polar orthorhombic (Pca21) ZrO2 with Ce on 6.25% of the cation sites, coherently strained (001) film, +1% biaxial, disorder represented by one Zr30Ce2O64 quasirandom cell, single ferroelectric domain, 1-axis long, 3-axis parallel to the fluorite-referenced polarization
functional: r²SCAN+rVV10
remark: not checked against measurements
stiffness tensor element c11: 312 GPa
stiffness tensor element c22: 370 GPa
stiffness tensor element c33: 352 GPa
stiffness tensor element c23: 118 GPa
stiffness tensor element c13: 93 GPa
stiffness tensor element c12: 114 GPa

wz-AlN:Li,P with 8.33% Li and 8.33% P as percentages of all cation sites, zero external stress, random alloy modelled by one Al40Li4P4N48 SQS, no domain walls
functional: LDA
remark: not checked against measurements
stiffness tensor element c11: 345 GPa
stiffness tensor element c12: 128 GPa
stiffness tensor element c13: 105 GPa
stiffness tensor element c33: 281 GPa
stiffness tensor element c44: 104 GPa

wz-AlN containing Mg and Hf at overall cation-site fractions of 12.5% and 12.5%, with both dopants limited to every other (0001) cation layer, unstrained single-domain Al36Mg6Hf6N48 supercell
functional: HSE06
remark: not checked against measurements
stiffness tensor element c11: 330 GPa
stiffness tensor element c12: 134 GPa
stiffness tensor element c13: 118 GPa
stiffness tensor element c33: 285 GPa
stiffness tensor element c44: 99 GPa

polar orthorhombic (Pca21) Hf0.5Zr0.5O2 with Sn on 6.25% of the cation sites, coherently strained (111) film, 0% biaxial, disorder represented by one Hf15Zr15Sn2O64 quasirandom cell, single ferroelectric domain, 1-axis long, 3-axis parallel to the fluorite-referenced polarization
functional: LDA
remark: not checked against measurements
stiffness tensor element c11: 396 GPa
stiffness tensor element c22: 401 GPa
stiffness tensor element c33: 382 GPa
stiffness tensor element c23: 133 GPa
stiffness tensor element c13: 120 GPa
stiffness tensor element c12: 161 GPa

wurtzite AlN with Li on 4.17% of the cation sites and P on 4.17% of the cation sites, stress-free, one quasi-random Al44Li2P2N48 cell, single domain
functional: PBEsol
remark: not checked against measurements
stiffness tensor element c11: 358 GPa
stiffness tensor element c12: 129 GPa
stiffness tensor element c13: 103 GPa
stiffness tensor element c33: 333 GPa
stiffness tensor element c44: 107 GPa

polar orthorhombic HfO2 (space group Pca2_1) with 6.25% of the cations replaced by Al and 6.25% by Nb, no applied stress, random alloy modelled by one Hf28Al2Nb2O64 SQS, single-domain, axis convention: 1 the longest axis, 3 parallel to P on the fluorite-referenced branch
functional: HSE06
remark: not checked against measurements
stiffness tensor element c11: 282 GPa
stiffness tensor element c22: 402 GPa
stiffness tensor element c33: 401 GPa
stiffness tensor element c23: 128 GPa
stiffness tensor element c13: 71 GPa
stiffness tensor element c12: 107 GPa

wz-AlN:Zn,Ti with 8.33% Zn and 8.33% Ti as percentages of all cation sites, (0001) film, 0% biaxial strain, one Al40Zn4Ti4N48 SQS, single-domain
functional: LDA
remark: not checked against measurements
stiffness tensor element c11: 365 GPa
stiffness tensor element c12: 149 GPa
stiffness tensor element c13: 123 GPa
stiffness tensor element c33: 318 GPa
stiffness tensor element c44: 104 GPa

wurtzite Zn0.67Mg0.33O doped with Li on 4.17% of cation sites and charge-compensated by vacancies on 2.08% of the O sites, zero external stress, random alloy modelled by one Zn30Mg16Li2O47 SQS, no domain walls
functional: r2SCAN
remark: not checked against measurements
stiffness tensor element c11: 191 GPa
stiffness tensor element c12: 110 GPa
stiffness tensor element c13: 97 GPa
stiffness tensor element c33: 176 GPa
stiffness tensor element c44: 42 GPa

wz-AlN:Zn,Si with 8.33% Zn and 8.33% Si as percentages of all cation sites, (0001) film, +1% biaxial strain, one Al40Zn4Si4N48 SQS, single-domain
functional: r²SCAN+rVV10
remark: not checked against measurements
stiffness tensor element c11: 378 GPa
stiffness tensor element c12: 124 GPa
stiffness tensor element c13: 106 GPa
stiffness tensor element c33: 353 GPa
stiffness tensor element c44: 119 GPa

vacancy-compensated Tm-doped Pca2₁ ZrO2, Tm on 12.5% of cation sites and vacancies on 3.12% of O sites, no applied stress, random alloy modelled by one Zr28Tm4O62 SQS, single-domain, axis convention: 1 the longest axis, 3 parallel to P on the fluorite-referenced branch
functional: PBEsol
remark: not checked against measurements
stiffness tensor element c11: 320 GPa
stiffness tensor element c22: 371 GPa
stiffness tensor element c33: 362 GPa
stiffness tensor element c23: 131 GPa
stiffness tensor element c13: 104 GPa
stiffness tensor element c12: 137 GPa

polar orthorhombic (space group No. 29) Hf0.5Zr0.5O2 with Al on 6.25% of cation sites, compensating V_O on 1.56% and uncompensated V_O on 3.12% of O sites, no applied stress, random alloy modelled by one Hf15Zr15Al2O61 SQS, single-domain, axis convention: 1 the longest axis, 3 parallel to P on the fluorite-referenced branch
functional: HSE06
remark: not checked against measurements
stiffness tensor element c11: 320 GPa
stiffness tensor element c22: 382 GPa
stiffness tensor element c33: 373 GPa
stiffness tensor element c23: 123 GPa
stiffness tensor element c13: 88 GPa
stiffness tensor element c12: 121 GPa

polar orthorhombic Hf0.5Zr0.5O2 (space group Pca2_1) with 12.5% of the cations replaced by Lu and 12.5% by Nb, no applied stress, random alloy modelled by one Hf12Zr12Lu4Nb4O64 SQS, single-domain, axis convention: 1 the longest axis, 3 parallel to P on the fluorite-referenced branch
functional: HSE06
remark: not checked against measurements
stiffness tensor element c11: 298 GPa
stiffness tensor element c22: 382 GPa
stiffness tensor element c33: 378 GPa
stiffness tensor element c23: 119 GPa
stiffness tensor element c13: 79 GPa
stiffness tensor element c12: 108 GPa

polar orthorhombic (Pca21) ZrO2 with Mg on 6.25% of the cation sites and compensating vacancies on 3.12% of the O sites, (001) film at 0% biaxial strain, one quasi-random Zr30Mg2O62 cell, single domain, axis 1 the long one and 3 along the polarization as counted from fluorite
functional: r2SCAN
remark: not checked against measurements
stiffness tensor element c11: 291 GPa
stiffness tensor element c22: 374 GPa
stiffness tensor element c33: 377 GPa
stiffness tensor element c23: 127 GPa
stiffness tensor element c13: 84 GPa
stiffness tensor element c12: 124 GPa

AlN in the wurtzite structure with 25% Mg and 25% Zr cation substitution and sequential dopant filling of adjacent basal planes, unstrained single-domain Al24Mg12Zr12N48 supercell
functional: r2SCAN
remark: not checked against measurements
stiffness tensor element c11: 269 GPa
stiffness tensor element c12: 108 GPa
stiffness tensor element c13: 115 GPa
stiffness tensor element c33: 236 GPa
stiffness tensor element c44: 61 GPa

gadolinium-doped wurtzite GaN (50% of cation sites), zero external stress, random alloy modelled by one Ga24Gd24N48 SQS, no domain walls
functional: HSE06
remark: not checked against measurements
stiffness tensor element c11: 171 GPa
stiffness tensor element c12: 106 GPa
stiffness tensor element c13: 108 GPa
stiffness tensor element c33: 169 GPa
stiffness tensor element c44: 61 GPa

polar orthorhombic (space group No. 29) HfO2 co-substituted with Gd (6.25% of cation sites) and Sc (6.25% of cation sites) plus compensating O-site vacancies (3.12% of O sites), no applied stress, random alloy modelled by one Hf28Gd2Sc2O62 SQS, single-domain, axis convention: 1 the longest axis, 3 parallel to P on the fluorite-referenced branch
functional: r²SCAN+rVV10
remark: not checked against measurements
stiffness tensor element c11: 375 GPa
stiffness tensor element c22: 382 GPa
stiffness tensor element c33: 389 GPa
stiffness tensor element c23: 131 GPa
stiffness tensor element c13: 122 GPa
stiffness tensor element c12: 150 GPa